Calculated properties

r2SCAN run on AlGaHfMoO8 [Cm], +2.4% biaxial strain parallel to (010), zero out-of-plane strain finished: E_strain = 16.02 meV/atom, mean in-plane normal stress in the tension-positive convention = 8.373 GPa
r2SCAN run on RuFeTe2Se2 [P2/m], +1.5% (100) biaxial strain (remark: doubtful) finished: E_strain = 6.240 meV/atom, mean in-plane normal stress in the tension-positive convention = 3.357 GPa
PBE run on BaSiN2 [Cmce], +2% [010] uniaxial strain finished: E_strain = 1.621 meV/atom, uniaxial tensile stress (negative in compression) = 1.693 GPa
PBE run on BiIn3O6 [R3], +1% uniaxial strain along [11-20] finished: E_strain = 0.591 meV/atom, uniaxial tensile stress (negative in compression) = 1.449 GPa
MACE-MPA-0 (machine-learned potential) run on Si5C4Ge [I-4m2], +1.5% uniaxial strain along [001], other dimensions held finished: E_strain = 2.227 meV/atom, uniaxial tensile stress (negative in compression) = 3.797 GPa
PET-OMat-S (machine-learned potential) run on ordered Ge0.375Si0.625 [Cm], +0.75% [100] uniaxial strain finished: E_strain = 0.587 meV/atom, uniaxial tensile stress (negative in compression) = 1.132 GPa
PBE run on CaGa4O7 [C2/c], +2% biaxial strain parallel to (001), zero out-of-plane strain finished: E_strain = 7.703 meV/atom, mean in-plane normal stress in the tension-positive convention = 4.212 GPa
CHGNet 0.3.0 (machine-learned potential) run on ordered PtGe0.25Si0.75 [Pm], -0.8% [010] uniaxial strain (remark: doubtful: it relaxed to a cell whose proportions differ from the given one's by over 8%) finished: E_strain = -0.455 meV/atom, uniaxial tensile stress (negative in compression) = -0.243 GPa
PBEsol run on TaNb2VO10 [Pm], -2.25% biaxial strain parallel to (001), zero out-of-plane strain finished: E_strain = 17.52 meV/atom, mean in-plane normal stress in the tension-positive convention = -9.546 GPa
PET-OMat-S (machine-learned potential) run on elpasolite Cs2AgSbCl6, +1.5% (001) biaxial strain finished: E_strain = 1.056 meV/atom, mean in-plane normal stress in the tension-positive convention = 0.357 GPa
SevenNet-0 (machine-learned potential) run on ordered Hf0.25Zr0.75O2 [P-4m2], -0.8% (001) biaxial strain finished: E_strain = 2.370 meV/atom, mean in-plane normal stress in the tension-positive convention = -4.104 GPa
PET-MAD-S 1.6 (machine-learned potential) run on bct In, +1.2% (001) biaxial strain finished: E_strain = 0.679 meV/atom, mean in-plane normal stress in the tension-positive convention = 0.328 GPa